compound & system & theory & remark & q_Bader(reacting C) at the TS [e] & q_Bader(reacting H) at the TS [e] & q_Bader(reacting Si) at the TS [e] \\
\hline
4H-SiC(11-20) passivated with hydrogen except at the sites involved & reaction SiCl2(g) + CH3* → CH2(SiHCl2)* (insertion in a surface bond) at a surface Si atom, with H bonded to a neighboring C, cell area 1.07 nm² & r2SCAN+rVV10 & charges from the smooth valence density & -1.03 & -0.31 & 2.02 \\